Computed values

Within MS1, Mn2Ge [#194] (remark: doubtful) is found to have a volume of 13.2 Å³/atom.

tetragonal YC2 [I4/mmm] (+1% biaxial strain in the (001) plane) was studied in SOGGA, where its density of states within about 0.2 eV of the Fermi level equals 0.251 states/eV per atom, its mean Fermi velocity equals 9.460 10⁵ m/s, its energy relative to the unstrained cell equals 2.161 meV/atom and its mean in-plane stress, positive in tension equals 2.684 GPa.

Within GW (G0W0 from r2SCAN), RbBrF [I4/mmm] is found to have a calculated band gap of 5.63 eV.

Within PBEsol, InGa4PAs4 [#160] (biaxially strained by +1.5% in the (0001) plane) (remark: doubtful: the gap is so narrow that the bands may be crossed or inverted) is found to have a calculated smallest direct gap of 0.034 eV.

Cs2KRbCa4Sb4 [#107] was studied in optB88-vdW, where its transverse speed of sound in a polycrystal equals 1.601 km/s and its elastic Debye temperature equals 153.5 K.

MgThBr6 [#12] was studied in HSE06+D3(BJ), where its calculated band gap equals 4.56 eV.

SrCu2SiSSe3 [P1] was studied in PBEsol, where its lowest optical phonon at the zone centre (negative if imaginary) equals 30.15 cm⁻¹.

Within HSE06, RbCdIrBr4Cl2 [C2] (+3.6% biaxial strain in the (100) plane, other dimensions held) is found to have a calculated band gap of 3.31 eV.

HfIrRh2 [#123] was studied in PET-OMAD-S (machine-learned potential), where its shear modulus (Hill average) equals 128.3 GPa, its Young's modulus (Hill average) equals 327.6 GPa, its elastic constant C11 equals 357.0 GPa, its elastic constant C12 equals 195.1 GPa, its elastic constant C13 equals 180.7 GPa and its elastic constant C33 equals 370.7 GPa.

Within r2SCAN, CdZnSe2 [#160] (biaxially strained by +2% in the (0001) plane) is found to have a volume of 26.4 Å³/atom.

Within SOGGA, TaMo2 [#227] is found to have a volume of 16.5 Å³/atom.

Within r2SCAN, Ti3Si [Cmcm] is found to have a volume of 15.5 Å³/atom.

ZrTa2Rh9 [P-3m1] (-1% uniaxial strain along [11-20]) was studied in r2SCAN, where its lattice constant a equals 5.493 Å, its lattice constant c equals 6.742 Å, its density equals 13.09 g/cm³, its mean distance to the nearest neighbour equals 2.707 Å, its shortest distance from Ta to its first shell of neighbours equals 2.720 Å and its longest distance from Ta to its first shell of neighbours equals 2.747 Å.

Pd4Zn3Al [#139] was studied in PET-OMat-S (machine-learned potential), where its energy of formation equals -0.65 eV/atom.

Within MACE-MPA-0 (machine-learned potential), HfZrO4 [#31] is found to have a volume of 10.4 Å³/atom.

NaBeAs [#187] was studied in PBEsol, where its bulk modulus equals 47 GPa.